GaAs (gallium monoarsenide) (No. 216), C substituting for Ga at the As core of the full 60° dislocation, Burgers vector 1/2⟨110⟩, line along ⟨110⟩, glide plane (111), core structure: glide set, with a 5/7 ring and a single period, one defect per 16.0 Å of line by r2SCAN meta-GGA → d_min(C–X) in bulk, X = any neighboring atom, charge state +1 2.11 Å, Lowdin charge of C, bulk defect in charge state +1 -0.46 e